DFT results

* the reaction CH3OH* → CH3O* + H* on Mo(321) precovered with 3.0 (CH3)3CN per nm², 1.67 nm² cell: optB88-vdW//rev-vdW-DF2 (remark: not checked against measurements; the layer has a lower arrangement that the search missed; the search may have missed a lower arrangement of the layer) reaction energy (each species adsorbed separately) -1.80 eV
* O vacancy near the interface of a-HfO$_{2}$ on ML MoS$_{2}$, 4.3 Å inside amorphous HfO$_{2}$ from interface 2, site coordinated by 4 Hf, Fermi level at the valence band maximum of single-layer MoS$_{2}$, relative to O$_{2}$ molecules: r²SCAN+rVV10 (remark: one site in one model; includes a wider rearrangement of the stack; not converged with the cell's size; a lower structure may be missing; not checked against measurements) formation energy (charge +2) 0.17 eV
* zinc-blende GaAs, $\mathrm{N_{As}}$-$\mathrm{O_{As}}$ pair, charge 0, spin 1/2, about Cs symmetry, nucleus: As with 4 Ga at 2.45 to 2.48 Å, 5.65 Å from the atom with the most spin: r²SCAN on HSE06 geometries (remark: this charge is never the stable one; the isotropic part lacks core polarization; in a test radical the isotropic part was over 25% off the all-electron value) isotropic ⁷⁵As hyperfine coupling a 31.5 MHz, axial ⁷⁵As hyperfine coupling b (A∥ = a + 2b) 5.95 MHz
* amorphous HfAl2O5, reaction Hf-O + NH3 → Hf-NH2 + H-O of one molecule with one Hf-O bond, at one 2 Å bond picked as typical, with the attacked Hf bonded to 7 O, and the leaving O to 1 Al and 2 Hf at angles of 103° and 121° to the bond, with the molecule beside it, before it reacts: r²SCAN+rVV10 (remark: a learned potential made the glass) distance from the attacked Hf to the leaving O 2.00 Å, distance from the attacked Hf to the molecule's N 2.19 Å, distance from the molecule's N to the transferred H 1.01 Å, distance from the leaving O to the transferred H 4.28 Å